DFT results

Q: What does DFT (PBEsol) give for Zr2SnPbH6 (space group Amm2) (remark: doubtful: it includes the strain energy of another functional's geometry)?
A: The excess enthalpy over a mechanical mixture of Cmcm ZrSnH$_{3}$ and Cmcm ZrPbH$_{3}$ is 3.580 meV/atom.